Calculations on La4O3Se3 (space group P2/m, No. 10) with MACE-MPA-0 (machine-learned potential) yield a formation energy per atom of -2.6 eV/atom.
With PBEsol, we obtain for Cs2HfS3 (space group P21/m) (-2.25% uniaxial strain along [001]) an elastic strain energy of 2.051 meV per atom and a longitudinal stress in uniaxial tension (+) or compression (−) of -0.974 GPa.
With LDA, we obtain for AlGe2TaO6 (space group Fm-3m, No. 225) (at 8 GPa) a V/N of 11 Å^3/atom.
With PET-MAD-S 1.6 (machine-learned potential), we obtain for Ta3VS10 (space group P-4, No. 81) a lowest Γ-point phonon frequency excluding acoustic modes (imaginary reported as negative) of 53.17 1/cm.
Calculations on zinc-blende tin monocarbide with SCAN yield a V/N of 16 Å^3/atom.
Calculations on omeiite (OsAs2) (space group Pnnm) (+1.5% biaxial strain in the (010) plane) with PBEsol yield a computed minimum vertical band gap of 0.853 eV.
Calculations on Ba2MnHgS4 (space group P4/mmm, No. 123) with PET-OMat-S (machine-learned potential) (remark: without LO-TO splitting) yield a top zone-centre optical mode of 331 1/cm.
With rev-vdW-DF2, we obtain for alpha-diselenium dibromide (remark: doubtful) a conduction-band effective mass of 0.69 m₀.
With PBE+D3(BJ), we obtain for Al2Se2ClBr (space group Pmm2, No. 25) (-2.4% biaxial strain in the (001) plane) an elastic strain energy of 11.06 meV per atom and a mean biaxial stress (tension positive) of -3.289 GPa.
Calculations on WMo3S8 (space group Pmm2, No. 25) (+3% biaxial strain in the (010) plane, other dimensions held) with GFN1-xTB (tight binding) (remark: doubtful: it relaxed to a cell whose proportions differ from the given one's by over 8%) yield a computed VBM–CBM gap of 0.6 eV.
Calculations on InScS3 (space group P63/mmc, No. 194) with MACE-MPA-0 (machine-learned potential) yield a lowest Γ-point phonon frequency excluding acoustic modes (imaginary reported as negative) of 40.49 1/cm.
With rSCAN, we obtain for Sn2PbSi5 (space group Cmm2, No. 35) (+2% biaxial strain in the (001) plane) a near-Fermi-level density of states (DOS, window half-width ≈ 0.2 eV) of 0.038 states/eV per atom.